Simulation summary

compound, symmetry, functional, remark, mixing energy relative to RaSnF6 and RaSnCl6 in the R-3 structure [meV/atom]
RaSnCl5F, #8, rev-vdW-DF2, doubtful: it includes the strain energy of another functional's geometry, 10.57